diamond cubic Si (Fd-3m), interstitial vanadium (V, which isn't a vacancy), in its lowest form at each charge | DD-r2SCAN (remark: the spin is unsure) | defect relaxation volume for q = 0: 4.4 Å3 | dE_f/dε for biaxial strain in the (001) plane, tension positive, q = 0: -34 meV/% | dE_f/dε (uniaxial stress ∥ [110], tensile ε > 0, q = 0): -16 meV/%